DFT results

| crystal | symmetry | case | method | remark | maximum displacement of a host atom from its unrelaxed position [Å] |
|---|---|---|---|---|---|
| monoclinic HfO2 | P21/c | neutral Li interstitial, 24-atom cell | DFT (PBE) | - | 0.207 |
| Bi2Pd3S2 | R-3m, no. 166 | neutral Pd vacancy defect (Vac_{Pd}), 28 atoms per supercell | DFT (PBEsol) | - | 0.443 |
| HfZrTi2O8 | I-4 | neutral O vacancy (site 2 of 2), 24-atom cell | DFT (PBE) | - | 0.208 |
| Pb4C3Ge | P-4m2 | neutral C-on-Pb antisite (next to 2 C), 32-atom cell | DFT (r2SCAN) | - | 0.652 |
| Sn2S3Se | Imm2 | neutral Li interstitial, 24-atom cell | DFT (PBEsol) | - | 0.079 |
| Nb3CN2 | P-6m2 | neutral N interstitial, 24-atom cell | DFT (PBEsol) | - | 0.415 |
| Sn2GeSe6 | C2/m, no. 12 | neutral F interstitial (F_{i}), 27 atoms per supercell | PBE+D3(BJ) | - | 1.653 |
| alpha-Ti | P63/mmc | neutral H interstitial, 36-atom cell | DFT (PBE) | - | 0.041 |
| ScBC | P63/mmc, no. 194 | neutral C self-interstitial (C_{i}), 24 atoms per supercell | DFT (r2SCAN) | - | 0.681 |
| GaAuSc2Te5 | P3m1, no. 156 | neutral Au self-interstitial (Au_{i}), 36 atoms per supercell | rev-vdW-DF2 | - | 2.134 |
| Sn2PbSSe2 | P-3m1, no. 164 | neutral Cu interstitial (Cu_{i}), 24 atoms per supercell | DFT (PBEsol) | - | 0.214 |
| anatase IrO2 | I41/amd | neutral H interstitial, 30-atom cell | DFT (r2SCAN) | - | 0.311 |
| Mo2WC3 | P-6m2, no. 187 | neutral H interstitial (H_{i}), 24 atoms per supercell | DFT (r2SCAN) | - | 0.046 |
| ordered W0.5Mo0.5Te2 | P21/m, no. 11 | neutral H interstitial (H_{i}), 24 atoms per supercell | PBE+D3(BJ) | - | 0.161 |
| ordered Si0.75Ge0.25O2 | C2, no. 5 | neutral O vacancy defect (Vac_{O}) (site 2 of 4), 24 atoms per supercell | DFT (PBE) | doubtful | 0.900 |
| Ge3Si3N8 | P3 | neutral H interstitial, 28-atom cell | DFT (PBEsol) | - | 0.364 |
| ZrSiO4 | I41/amd | neutral O vacancy, 36-atom cell | DFT-LDA | - | 0.237 |
| VWSe2Te2 | P-6m2, no. 187 | neutral Se self-interstitial (Se_{i}), 24 atoms per supercell | rVV10 | - | 1.345 |
| Li2Si | R-3m, no. 166 | neutral Si vacancy defect (Vac_{Si}), 24 atoms per supercell | DFT (r2SCAN) | - | 0.592 |
| Ta2HfMgO8 | P2, no. 3 | neutral H interstitial (H_{i}), 24 atoms per supercell | DFT (PBE) | - | 0.213 |
| AlB2N3 | Cm, no. 8 | neutral N vacancy defect (Vac_{N}) (next to 2 B), 30 atoms per supercell | DFT (PBE) | - | 0.448 |
| rhombohedral Sb | R-3m, no. 166 | neutral N interstitial (N_{i}), 32 atoms per supercell | DFT (PBE) | - | 0.743 |
| δ-HfN | - | neutral N self-interstitial (N_{i}), 32 atoms per supercell | DFT (PBEsol) | - | 0.316 |
| MgZnSSe | P3m1 | neutral Mg interstitial, 48-atom cell | DFT (PBEsol) | - | 2.622 |